- Mo4ReS8Se2 (Cm), sheet, 2 layers: rVV10 calculated band gap 0.00 eV
- V4SnC2Se (P-6m2), (11-20) facet, 7.7 Å film: HISS calculated band gap 0.00 eV
- BaAl2Te4 (P4/nbm), (1 0 0) facet, 8.4 Å film: GW (G0W0 from PBEsol) calculated band gap 3.79 eV
- Au2Al, (110) film, about 10 Å thick, with Cu for the outermost Au: HSE06 calculated band gap 0.00 eV
- SrCaAuAl (Amm2), (0 1 0) facet, 6.5 Å film: HSE06 calculated band gap 0.00 eV
- BiSbSeTe2 (R3m), 2D form, 1 layer: rSCAN calculated band gap 1.05 eV
- Mn3Rh (Pm-3m), (1 1 1) facet, 8.2 Å film: HISS calculated band gap 0.00 eV
- TiRu6Al5 (Cmmm), (010) surface, 19.0 Å film: HSE06 calculated band gap 0.00 eV
- NbPt2 (Immm), (1 1 0) facet, 11.4 Å film: HSE06 calculated band gap 0.00 eV
- beta-BiFeO3 (Pnma), (1 0 0) facet, 11.1 Å film: r2SCAN+rVV10 (remark: not the ground state) calculated band gap 0.57 eV
- KLiNb2O6 (R3): LDA calculated band gap 2.66 eV
- NpNi2Ge2 (I4/mmm): HSE06 (remark: not the ground state) calculated band gap 0.00 eV
- La4SnPbGe4 (P4/m): PBEsol calculated band gap 0.00 eV
- Ta2WMoP4 (P-6m2), (11-20) surface, 8.1 Å film: r²SCAN calculated band gap 0.00 eV
- Y2Ni3 (Cmce), (1 1 0) facet, 8.8 Å film: r2SCAN+rVV10 calculated band gap 0.00 eV
- Ba3PdO4 (I4/mmm): LDA calculated band gap 1.98 eV
- SnBiTe3 (P-31m): revPBE0 calculated band gap 1.14 eV
- Mn2Fe3Al4 (P-3m1): LDA calculated band gap 0.00 eV
- B2 ThSb, (1 1 0) facet, 8.1 Å film: r2SCAN+SOC calculated band gap 0.00 eV
- AgHg2GaSe3S (Cm): PBE0-1/3 calculated band gap 1.85 eV
- Ga2Se3 (C2/m), 2D form, 1 layer: HISS calculated band gap 2.37 eV [observed: bulk Ga2Se3 (β, Cc): band gap = 1.98 eV (300 K, indirect, optical absorption)]
- KCNSe (P21/c), (0 1 0) facet, 7.5 Å film: PBEsol calculated band gap 3.83 eV
- Sn2Te5 (C2/m), (100) surface, 5.8 Å film: TM calculated band gap 1.08 eV
- LiFeAl2O6 (C2/m), (0 1 0) facet, 4.2 Å film: PBEsol (remark: not the ground state) calculated band gap 0.30 eV